Computed values

1. niobium(IV) carbide (110) surface (F-43m), slab thickness = 8.5 Å: r2SCAN electronic density of states near the Fermi level (within about 0.2 eV) 0.334 states/eV per atom
2. InGaSc2O6 (R3): MACE-MPA-0 (machine-learned potential) bulk modulus B 162 GPa
3. GeSSe (P3m1): PBE+D3(BJ) volume per atom 21 Å^3/atom
4. 1T-platinum(IV) sulfide, two-dimensional crystal, 3-layer-thick film: rev-vdW-DF2 mean nearest-neighbor separation 2.400 Å, distance between the outermost atomic planes 12.32 Å, average layer-to-layer distance 4.924 Å
5. Ga4Se3S (P3m1), point defect Se_S[0], 32 atoms per supercell, pure elements as reference: PET-MAD-S 1.6+D3(BJ) (machine-learned potential) E_f 0.2 eV
6. YSc6N7 (C2/m), S substituting for N (site 4 of 4), 7.14% S: PBEsol calculated occupied-unoccupied gap 0.000 eV
7. boron nitride (Cmc21), with +1.6% equibiaxial strain applied parallel to (11-20): PBEsol unit cell dimension a 2.534 Å, b 4.474 Å, lattice constant c 4.273 Å
8. TiZrN2 (P4/mmm), neutral O interstitial, 32-atom cell, from the pure elements: r2SCAN+rVV10 E_f -0.5 eV
9. Cd5S2Se2Te (I-4m2): PBE (remark: doubtful: it includes the strain energy of another functional's geometry) formation energy from the elements -0.6 eV per atom
10. HfMoN2 (P-6m2): WC electronic density of states near the Fermi level (within about 0.4 eV) 0.285 states/eV per atom
11. Sc2YN3 (10-10) surface (P-3m1), slab thickness = 5.6 Å: SevenNet-0 (machine-learned potential) γ_surf 2.5 J m-2
12. Al2Cu (Immm), point defect Ga_Al, 1 out of 18: PBEsol electronic density of states near the Fermi level (within about 0.4 eV) 0.344 states/eV per atom